Ba4Bi3 (I-43d), +1.5% biaxial strain in the (111) plane, other dimensions held by r2SCAN meta-GGA -> elastic strain energy 2.953 meV/atom, average in-plane stress (σ_xx + σ_yy)/2 (tensile > 0) 0.825 GPa
NiAg (R-3m), +1% biaxial strain in the (11-20) plane by GGA-PBEsol (remark: doubtful: it includes the strain energy of another functional's geometry) -> elastic strain energy 10.20 meV/atom
hexagonal LaCl3 (P63/m), -2.4% biaxial strain in the (0001) plane by PET-MAD-S 1.6 (machine-learned potential) -> elastic strain energy 3.827 meV/atom, average in-plane stress (σ_xx + σ_yy)/2 (tensile > 0) -0.993 GPa
ordered GaP₀.₅As₀.₅ (Cm), +4.5% biaxial strain in the (001) plane, other dimensions held by GGA-PBE -> elastic strain energy 40.56 meV/atom, average in-plane stress (σ_xx + σ_yy)/2 (tensile > 0) 5.976 GPa
kalininite (Cr₂ZnS₄), -0.5% uniaxial strain along [001] by PET-OMat-S (machine-learned potential) -> elastic strain energy 0.100 meV/atom, tension-positive uniaxial stress -0.349 GPa
TiVGe2Si2 (C2), +1.2% shear strain between [010] and [100] by PET-MAD-S 1.6 (machine-learned potential) -> elastic strain energy 0.689 meV/atom, shearing stress (τ) 1.309 GPa
ordered Cd₀.₆₂₅Hg₀.₃₇₅Te (Pm), -3% biaxial strain in the (010) plane by DFT-LDA (remark: doubtful) -> elastic strain energy 11.59 meV/atom
ordered In₀.₅Ga₀.₅P₀.₅As₀.₅ (R3m), +1.2% biaxial strain in the (0001) plane by PET-MAD-S 1.6 (machine-learned potential) -> elastic strain energy 2.772 meV/atom, average in-plane stress (σ_xx + σ_yy)/2 (tensile > 0) 1.508 GPa
Fe₃Mo₃ZrGe₆ (Cmm2), +1.2% shear strain between [010] and [100] by PET-OMat-S (machine-learned potential) (remark: not the ground state) -> elastic strain energy 0.572 meV/atom, shearing stress (τ) 1.005 GPa
AlCuAsBr (I2₁2₁2₁), +0.8% biaxial strain in the (001) plane by PET-OMAD-S (machine-learned potential) -> elastic strain energy 0.528 meV/atom, average in-plane stress (σ_xx + σ_yy)/2 (tensile > 0) 0.483 GPa
ZrN (P6₃/mmc), -1.5% biaxial strain in the (0001) plane by CHGNet 0.3.0 (machine-learned potential) -> elastic strain energy 6.347 meV/atom, average in-plane stress (σ_xx + σ_yy)/2 (tensile > 0) -5.114 GPa
CdTe, -3% biaxial strain in the (001) plane, other dimensions held by Stillinger-Weber (force field) -> elastic strain energy 19.18 meV/atom, average in-plane stress (σ_xx + σ_yy)/2 (tensile > 0) -3.185 GPa
TiSi₂O₆ (C2), +1.5% biaxial strain in the (001) plane by MACE-MPA-0+D3(BJ) (machine-learned potential) -> elastic strain energy 1.410 meV/atom, average in-plane stress (σ_xx + σ_yy)/2 (tensile > 0) 1.022 GPa
ordered Sn₀.₁₂₅Si₀.₃₇₅Ge₀.₅ (Pmm2), +1% biaxial strain in the (001) plane by GGA-PBE -> elastic strain energy 1.724 meV/atom, average in-plane stress (σ_xx + σ_yy)/2 (tensile > 0) 1.189 GPa
AgCd2AlS4 (Pmn21), +3% biaxial strain in the (001) plane by PBE+D3 (remark: doubtful: it includes the strain energy of another functional's geometry) -> elastic strain energy 10.06 meV/atom
Fe₆LiGe₄ (R3̄m), +0.75% biaxial strain in the (0001) plane by PET-OMat-S (machine-learned potential) -> elastic strain energy 1.303 meV/atom, average in-plane stress (σ_xx + σ_yy)/2 (tensile > 0) 2.121 GPa